Q: What does r2SCAN+rVV10 give for a freestanding (210) film of orthorhombic TiO$_2$ (brookite, space group Pbca) with a thickness of 4 cation layers (Miller indices referred to a 9.2 × 5.4 × 5.1 Å cell, 7 H$_2$O adsorbed per 73 Å² surface cell on each side) (remark: not checked against measurements)?
A: The effective coordination number in cation layer 1 from the surface, averaged over both faces is 5.7 and the effective coordination number in cation layer 2 from the surface, averaged over both faces is 5.8.

Task: estimate the r2SCAN+rVV10 result for a freestanding (100)-oriented tetragonal Hf$_{0.5}$Zr$_{0.5}$O$_2$ (P42/nmc) thin film with a thickness of 8 cation layers (indexed with a = 3.6 Å, b = 3.6 Å, c = 5.2 Å, Hf and Zr on alternating planes, each surface with 1 × (2 Cl in place of one O) per 37 Å²) (remark: not checked against measurements).
Answer: effective coordination number in cation layer 1 from the surface, averaged over both faces 5.8, effective coordination number in cation layer 2 from the surface, averaged over both faces 6.9, effective coordination number in cation layer 3 from the surface, averaged over both faces 6.8 and effective coordination number in cation layer 4 from the surface, averaged over both faces 6.8

Task: estimate the r2SCAN+rVV10 result for a free-standing (01-11) film of 6 cation layers cut from hexagonal (P-3m1) La2O3 (indexed on a 3.9 × 3.9 × 6.1 Å cell, 2×1 cell, with 1 × (3 O replaced by 2 N) on each face per 55 Å² cell) (remark: not checked against measurements).
Answer: effective coordination number in cation layer 1 from the surface, averaged over both faces 4.5, effective coordination number in cation layer 2 from the surface, averaged over both faces 6.1 and effective coordination number in cation layer 3 from the surface, averaged over both faces 5.9

Task: estimate the r2SCAN+rVV10 result for a free-standing (011) film of 5 cation layers cut from polar orthorhombic (Pmn21) HfO2 (indexed on a 3.4 × 5.1 × 3.8 Å cell, with 2 × (O replaced by 2 F) on each face per 43 Å² cell, faces named by its polarization as cut) (remark: not checked against measurements; the film left that phase as it relaxed, and what it became depends on the search).
Answer: ECoN in cation layer 1 (numbered from the positive face of the polarization) 6.5, ECoN in cation layer 2 (numbered from the positive face of the polarization) 6.7, ECoN in cation layer 3 (numbered from the positive face of the polarization) 6.7, ECoN in cation layer 4 (numbered from the positive face of the polarization) 6.7 and ECoN in cation layer 5 (numbered from the positive face of the polarization) 6.5

Q: What does r2SCAN+rVV10 give for a freestanding (001)-oriented tetragonal ZrO$_2$ (P42/nmc) thin film with a thickness of 2 cation layers (Miller indices referred to a 3.6 × 3.6 × 5.2 Å cell, 2 H$_2$O adsorbed per 26 Å² surface cell on each side) (remark: not checked against measurements; it may have no barrier to the lower form; sensitive to the arrangement of H; only metastable)?
A: The effective CN in cation plane 1, counted from the surface of higher vacuum energy is 7.4 and the effective CN in cation plane 2, counted from the surface of higher vacuum energy is 6.9.

Task: estimate the r2SCAN+rVV10 result for an isolated ZnO(100) slab of 8 cation planes built from the B1 (Fm-3m) phase (2×2 supercell, 2 H$_2$O adsorbed on each surface per 36 Å² cell) (remark: not checked against measurements).
Answer: effective coordination number in cation layer 1 from the surface, averaged over both faces 4.5, effective coordination number in cation layer 2 from the surface, averaged over both faces 5.9, effective coordination number in cation layer 3 from the surface, averaged over both faces 6.0 and effective coordination number in cation layer 4 from the surface, averaged over both faces 6.0